First-principles data

## 3R-NbS2 (R3m)
r²SCAN+rVV10 results
calculated band gap: 0.20 eV
measured: NbS2 (phase not stated): band gap 0 eV (a metal, no gap)